Within HISS, V_O near the SiO2/relaxed Si0.25Ge0.75(001) interface (d = 4.0 Å from interface 1 into a-SiO2, local coordination 2 × Si) (remark: one site in one model; shallow levels aren't counted) is found to have a thermodynamically stable charge state for all Fermi levels in the Si0.25Ge0.75 gap of 0.00 e.
An ordered monolayer of the amine C18H39N (R-NH2 → RNH2*, R = octadecyl) on bare MgO(100) (4.55 molecules per nm², 2 per cell) was studied in rev-vdW-DF2 (remark: this kind of calculation missed its lab check), where its SAM thickness (uncoated surface's top atom to molecules' top atom, H atoms excluded) equals 20.1 Å.
The band of the C-C stretch of CH bonded to two C and Ru (the highest in wavenumber of 5 such; 2 modes per cell) at the reacting site after the step RuCp2 → Ru(C5H5)* + C5H5* on bare Ru(0001) (1.0 nm² cell) was studied in rev-vdW-DF2 (remark: not checked against measurements; the product may have lower forms), where its IR band intensity per simulation cell (electric field along the surface normal) equals 0.4 km/mol.
Within PBEsol on HSE06 geometries, a Ga–Ag defect pair (Ga_{Zn}–Ag_{Zn}) in ZnO (charge +1, spin 1/2, about C1 symmetry, nucleus: Ga with 4 O at 1.83 to 1.87 Å, part of the defect, 3.53 Å from the atom with the most spin) is found to have a ⁶⁹Ga quadrupole coupling constant of -11.0 MHz and an integrated spin magnetization in the atom's Voronoi volume of 0.000 electrons.